Computed values

ScY<sub>3</sub>S<sub>6</sub> in No. 58 by r²SCAN → first-neighbor distance r(Sc–S) 2.47 Å, first-neighbor distance r(Y–S) 2.71 Å
CuRh<sub>5</sub>Mg<sub>2</sub>Si<sub>2</sub> in No. 127 by r²SCAN → lightness (L*) 76, redness (a*) 1, b* value 4, metric chroma C*<sub>ab</sub> 4
Mg3Al2N4 in C2/c by r²SCAN → energy offset between the first and second valence bands 0.17 eV
GaSrSi in No. 187 by r²SCAN → unscreened plasma frequency 4.14 eV, rms band velocity at the Fermi level 6.96 ×10⁵ m/s, ρ<sub>0λ</sub> product 20.4 ×10⁻¹⁶ Ω m², minimum unscreened plasma frequency 3.03 eV, ħω_p (max) 4.60 eV, resistivity × MFP along the best axis 16.8 ×10⁻¹⁶ Ω m²
La2Y3Ag3 in Immm by r²SCAN → ⟨q<sub>Bader</sub>⟩(La) 0.20 e, ⟨q<sub>Bader</sub>⟩(Y) 1.47 e, ⟨q<sub>Bader</sub>⟩(Ag) -1.61 e
Au<sub>4</sub>AgLa in No. 216 by r²SCAN → DOS(E<sub>F</sub>) (with SOC) 0.49 per eV per atom
HoGaO3 in Pnma by r²SCAN → first-neighbor distance r(Ga–O) 1.97 Å, first-neighbor distance r(Ho–O) 2.22 Å
La<sub>3</sub>Sb<sub>2</sub>S in No. 71 by r²SCAN+rVV10 → centroid of the occupied Sb 5p PDOS (E<sub>F</sub> = 0) -2.36 eV, occupation n_3p per S atom 4.6, centroid of the occupied S 3p PDOS (E<sub>F</sub> = 0) -4.27 eV